Computed values

water-solvated [Au(C₃H₃O₄)(H₂O)] complex, linear, singlet, ligand bound by 1 carboxyl O, protonated at carboxyl O; ligand, in any protonation state: malonate / ωB97M-V/SMD//B3LYP-D4 with no outer waters / intrinsic atomic orbital charge on Au: 0.55 e / intrinsic atomic orbital charge on the malonate ligand: -0.74 e / intrinsic atomic orbital charge on the water ligand: 0.18 e / intrinsic atomic orbital charge on the most positive H: 0.454 e